DFT-r2SCAN run on Ga₂Al₂S₂TeSe₃ (P1) finished: m_e* = 0.29 m₀
DFT-HSE06 run on TaNbMo₆ (P4/mmm) finished: atomic volume = 15.9 Å³/atom
DFT-PBEsol run on CdZn₃S₃Te (P3m1), +1.5% [11̄00] uniaxial strain, lateral dimensions fixed finished: strain energy E_s = 1.517 meV/atom, uniaxial stress σ (positive in tension) = 1.417 GPa
DFT-PBEsol run on La₆As₂SbBiP₂ (C2/m) finished: heat of formation = -1.36 eV atom⁻¹
r2SCAN+D3(BJ) run on HfTi₂S₆ (R3̄) finished: atomic volume = 20.2 Å³/atom
DFT-r2SCAN run on LuZnPO (R3̄m), -0.8% strain applied along the [11̄00] axis finished: computed min. direct gap = 1.320 eV
r2SCAN0+SOC run on RbPtO₆Cl (P312), +1% strain applied along the [0001] axis finished: computed E_gap = 4.38 eV
DFT-r2SCAN run on BiAlO₃ (P4mm) finished: computed E_gap = 2.35 eV
DFT-PBEsol run on Na2ThP2 (P-3m1), +1.5% uniaxial strain along [0001] (remark: without LO-TO splitting) finished: top zone-centre optical mode = 259 cm-1
B1WC run on ClBr (P21/c) finished: computed min. direct gap = 2.654 eV
DFT-r2SCAN run on Cs₅HF₄ (C2/m) finished: computed E_gap = 3.86 eV
DFT-r2SCAN run on TlCu₃O₂ (P2) finished: atomic volume = 16.1 Å³/atom
DFT-r2SCAN run on W3Pt6Co2Cu (Cmmm) finished: magnetic moment = 0.39 μB per atom
B3LYP run on Zn₃SiGe₂P₆ (C2) finished: isotropic aggregate V_S = 3.806 km/s, θ_D^el = 457.6 K
GW (G0W0 from PBE) run on PbTi₂O₅ (Pmmn), under 4.5 GPa pressure finished: computed min. direct gap = 3.889 eV
DFT-PBEsol run on Cd₄SnSiO₈ (P2/m) finished: K_0 = 159 GPa
DFT-HSE06 run on Ba₃PtAu₂Sb₃ (R32), with the lattice vectors of Ba₃PtAu₂As₃ finished: density of states within about 0.2 eV of the Fermi energy = 0.151 states/eV per atom
DFT (LDA) run on Ti₂Se (P6₃/mmc), with the lattice vectors of Ti₂S finished: computed E_gap = 0.00 eV
DFT-PBEsol run on TiTaGe₂ (Pmmm) finished: isotropic aggregate V_S = 2.644 km/s, θ_D^el = 349.3 K
DFT (LDA) run on Sn2SiGeSe8 (P-1) (remark: doubtful: it includes the strain energy of another functional's geometry) finished: heat of formation = -0.26 eV atom⁻¹
SevenNet-l3i5 (machine-learned potential) run on NiAl₂ (P3̄m1) finished: heat of formation = -0.31 eV atom⁻¹
MACE-MPA-0 (machine-learned potential) run on MgAu₂Al (P4/mmm) finished: heat of formation = -0.47 eV atom⁻¹
MACE-MPA-0 (machine-learned potential) run on Mg₂RuSn (P6₃/mmc) (remark: without LO-TO splitting) finished: top zone-centre optical mode = 255 cm-1
DFT-r2SCAN run on Ta₃In (P4/mmm), biaxially strained by -1.2% in the (100) plane finished: atomic volume = 18.5 Å³/atom